1. Sc5Ge3(0001)/bcc W(111) interface: r2SCAN+rVV10 work of separation 4.46 J/m², shortest distance across 2.72 Å, contact potential -1.74 eV
2. tetragonal YSi2(101)/MgSiN2(100) interface: r2SCAN+rVV10 shortest distance across 1.76 Å, interface dipole 0.977 eV